Calculated properties

Calculations on rhombohedral Ca1 Hg1 I2 in R-3m (+4.5% biaxial strain in the (11-20) plane) with PET-OMat-S (machine-learned potential) yield an average volume per atom of 52.5 Å3/atom.

Calculations on orthorhombic Ge1 Hf1 Se8 Si2 in Cmm2 with HLE17 yield an average DOS within approximately ±0.4 eV of the Fermi level of 0.438 states/eV per atom.

Calculations on hexagonal Ge1 Hf4 In1 N2 in P-6m2 with PET-OMat-S (machine-learned potential) yield a B0 of 152 GPa.

Calculations on orthorhombic C1 N5 Nb6 in Amm2 with PET-MAD-S 1.6 (machine-learned potential) yield an average volume per atom of 11.6 Å3/atom.